First-principles data

Crystal	Symmetry	Case	Method	Remark	Result
tetragonal Co₂TiSi₂	I4/mmm, tetragonal	-	LDA (VWN)	-	density of states within about 0.2 eV of the Fermi level 0.559 states/eV per atom
monoclinic GaAl₃N₃P	Cm, monoclinic	-	TM	doubtful	density of states within about 0.2 eV of the Fermi level 0.038 states/eV per atom
InN	P-6m2	-	MS2	-	density of states within about 0.2 eV of the Fermi level 0.133 states/eV per atom
tetragonal TiCu₃	I4/mmm, tetragonal	in the TiAl₃ lattice	r2SCAN-L	-	density of states within about 0.2 eV of the Fermi level 0.815 states/eV per atom; mean Fermi velocity 2.667 10⁵ m/s; spin polarisation near the Fermi level 30.54 %; largest spin moment on one atom 0.578 μB
monoclinic Sr₂CdSn₃	Cm, monoclinic	-	PBEsol	-	density of states within about 0.2 eV of the Fermi level 0.401 states/eV per atom; shear modulus (Hill average) 16.38 GPa; Young's modulus (Hill average) 43.30 GPa; Drude plasma energy (mean over directions) 2.645 eV; resistivity times mean free path, ρλ (mean over directions) 34.94 10⁻¹⁶ Ω m²; Poisson's ratio (Hill average) 0.321
orthorhombic ordered Mg₁.₅Zn₀.₅Au	Cmmm, orthorhombic	-	HSE06	-	density of states within about 0.2 eV of the Fermi level 0.251 states/eV per atom
rhombohedral Nb₃C₂	R3m, rhombohedral	-	v2-sregTM	-	density of states within about 0.2 eV of the Fermi level 0.523 states/eV per atom
tetragonal YPt₂NiB	P4/mmm, tetragonal	-	optB88-vdW	-	density of states within about 0.2 eV of the Fermi level 0.638 states/eV per atom